DFT results

* the reaction CH2CHCCCHCHC* + O* → CHCHCCCHCHC* + OH* on Ir(100): RPBE//rev-vdW-DF2 activation barrier from the separately adsorbed reactants 1.18 eV
* the reaction Rh(MeCp)(chd)* + O* → Rh(cyclo[CH2CHCHCHCHCH])(MeCp)* + OH* on Rh(111) precovered with 7.6 O per nm², 1.57 nm² cell, chd: 1,3-cyclohexadiene: rev-vdW-DF2 (remark: this method missed its lab check on clean surfaces' barriers; includes a transfer of charge that depends on the cell, and is probably overstated; the layer has a lower arrangement that the search missed; the layer rearranges into a higher form than its reference, and a lower one may exist; the search may have missed a lower arrangement of the layer) activation barrier from the separately adsorbed reactants 0.57 eV
* silicon-assisted abstraction MoBr4* + Si* → MoBr3* + SiBr* on Mo(110) precovered with 10.7 Si per nm², in-plane cell area 1.12 nm²: rev-vdW-DF2 (remark: this method missed its lab check on clean surfaces' barriers; an adsorbed state may be short-lived) activation barrier from the separately adsorbed reactants 0.35 eV